At the PET-OMat-S (machine-learned potential) level, NaCu$_3$F$_7$ in C2/c, no. 15 (-3% biaxial strain in the (010) plane) shows an E(ε) − E(0) of 9.633 meV/atom and a mean in-plane stress σ$_∥$ (positive = tensile) of -4.207 GPa.

At the LAK level, NaYbS2 in R-3m (+2% uniaxial strain along [0001]) (remark: 4f levels left out) shows an E(ε) − E(0) of 2.828 meV/atom and a uniaxial stress σ (positive in tension) of 1.569 GPa.